Simulation summary

RbBaNbO4 (P212121) by an optimally tuned hybrid with spin-orbit coupling → calculated band gap 7.01 eV
Ga7 H4 K8 Mn1 O20 (P1) by HSE06 → calculated band gap 1.65 eV
Cd1 F2 (P42/mnm) by r2SCAN → calculated band gap 3.57 eV [lab value: Cd1 F2 (cubic fluorite, Fm-3m): band gap = 8.0 eV]
F7 Ta1 Ti1 (C2/m) by r2SCAN+U+rVV10 → calculated band gap 1.00 eV
Ca2 Se4 Ti1 (Pbca) by r2SCAN → calculated band gap 0.40 eV
Fe1 O6 Sc3 (P-6m2) by r2SCAN+U → calculated band gap 2.34 eV
YNi2C2 (Cm) by r2SCAN → calculated band gap 0.00 eV
Ba4 In2 Mg5 P8 (Fddd) by HSEsol → calculated band gap 1.19 eV
Pd3 Se2 Sn2 (R-3m) by r2SCAN+rVV10 → calculated band gap 0.00 eV
Cr1 Nb1 O7 Y1 (P2/c) by r2SCAN+rVV10 → calculated band gap 1.76 eV
Co1 Fe3 O10 Y3 (C2/m) by HSE06 → calculated band gap 2.60 eV
O6 Ru1 Sr3 Y1 (R-3c) by r2SCAN → calculated band gap 0.42 eV
F4 Rh3 (P3) by r2SCAN → calculated band gap 0.00 eV
Li2CdGe (P4/nmm) by r2SCAN → calculated band gap 0.00 eV
chalcopyrite CdSiAs2 (I-42d) by GW (G0W0 from HSE06) → calculated band gap 1.66 eV [lab value: band gap = 1.55 eV (chalcopyrite, 298 K, direct)]
Mg3NiSb (Pnma) by r2SCAN+rVV10 → calculated band gap 0.00 eV
As1 Ca2 Pd1 (Amm2) by r2SCAN → calculated band gap 0.00 eV
Cd1 Li5 Mn4 Rb5 Se10 (Cm) by HSE06 → calculated band gap 2.94 eV
Al2 As2 Fe2 O17 Sr7 Ti4 (I4/mmm) by r2SCAN → calculated band gap 0.00 eV
Ag1 As1 O3 (R-3) by HSE06 → calculated band gap 2.21 eV
C12 F6 K1 P1 (P-1) by r2SCAN+rVV10 → calculated band gap 0.00 eV
C1 Ir2 Mn4 Zn2 (P4/mmm) by r2SCAN → calculated band gap 0.00 eV
Fe2 Mn1 Ni6 O16 Si3 (R3m) by HSE06 → calculated band gap 2.06 eV
Br2 Cd1 Cl3 (P-1) by r2SCAN+rVV10 → calculated band gap 0.95 eV
O13 Sn4 Ta3 Y1 (P1) by HSE06 → calculated band gap 2.24 eV
Mg3 O4 V1 (Pm-3m) by HSE06 → calculated band gap 2.88 eV
Ba(BF4)2 (Fddd) by HSE06 → calculated band gap 10.29 eV
ZnIn2SnSb4 (I-42m) by r2SCAN+rVV10 (remark: without spin-orbit coupling) → calculated band gap 0.11 eV
F7 Fe1 Zr1 (P4/mbm) by r2SCAN+U+rVV10 → calculated band gap 3.88 eV
F8 Mn1 Zr1 (Cmmm) by r2SCAN → calculated band gap 1.69 eV
Li3 Rb1 S4 Ti1 (P-43m) by DD-r2SCANH with spin-orbit coupling → calculated band gap 5.35 eV
Cu3ZrO5 (P63/mmc) by r2SCAN → calculated band gap 0.00 eV